orthorhombic GaOSc₃ (space group #47) was studied in HISS (remark: doubtful: it includes the strain energy of another functional's geometry), where its relative energy vs. the Pm-3m polymorph equals 53.12 meV atom⁻¹.
Within PET-OMAD-S (machine-learned potential), trigonal N₂TaV (space group #150) is found to have an elastic stiffness constant C44 of 186.5 GPa, a Voigt-Reuss-Hill Poisson ratio ν_VRH of 0.262, a polycrystalline longitudinal elastic wave velocity v_l of 7.029 km s⁻¹, an isotropic aggregate V_S of 3.993 km s⁻¹ and a Debye temperature from elastic constants of 607.9 K.
Within evGW@r2SCAN, ZrSe2I2 (space group C2/m) (+2% biaxial strain in the (001) plane) is found to have a calculated minimum vertical band gap of 2.654 eV.
EuB2 (space group I4/mmm) was studied in PBEsol+U (remark: not the ground state), where its magnetic moment equals 2.23 Bohr magnetons per atom.
Within EAM (force field), Mo2CoPt5 (space group Amm2) is found to have an atomic volume of 14.9 Å³/atom.
Within OFR2, full-Heusler NbFe2Al (space group Fm-3m) (+2% biaxial strain in the (110) plane) is found to have a strain energy per atom of 13.23 meV atom⁻¹ and an avg. in-plane stress (+ = tension) of 8.580 GPa.
Within SG4, antifluorite dimagnesium silicide (external pressure of 1.5 GPa) is found to have a lowest zone-center optical phonon frequency (negative if imaginary) of 269.8 1/cm.
Within PET-OMat-S (machine-learned potential), trigonal AlCo₂Si₂ (space group #164) (biaxially strained by +3% in the (0001) plane) (remark: without LO-TO splitting) is found to have a maximum zone-center phonon frequency (no LO-TO splitting) of 438 1/cm.
Within r2SCAN, rhombohedral Al₂CO (aluminium monoxycarbide) (space group #166) (external pressure of 12 GPa) is found to have an atomic volume of 9.4 Å³/atom.
tetragonal BeCdHg₂Te₄ (space group #82) was studied in HSE06, where its E_f equals -0.39 eV atom⁻¹.
rhombohedral Al₃GaInSb₅ (space group #160) was studied in LDA, where its E_f equals -0.16 eV atom⁻¹.
BaV2PdO8 (space group P-3) (+1% biaxial strain in the (11-20) plane) was studied in r2SCAN, where its ε_zz (z normal to the (11-20) plane) equals -0.564 %.
Within PBEsol, rhombohedral BiBrCaSr (space group #160) (remark: without LO-TO splitting) is found to have a maximum zone-center phonon frequency (no LO-TO splitting) of 169 1/cm.
Within Stillinger-Weber (force field), trigonal Cd₃S₂Te₄Zn₃ (space group #156) is found to have a bulk modulus B of 55 GPa.
tetragonal AsNbTi (space group #129) was studied in MS-PBEl (remark: doubtful: it includes the strain energy of another functional's geometry), where its E_f equals -0.70 eV atom⁻¹.
Within SevenNet-0 (machine-learned potential), MnZnGe (space group P4/nmm) (remark: not the ground state; without LO-TO splitting) is found to have a maximum zone-center phonon frequency (no LO-TO splitting) of 228 1/cm.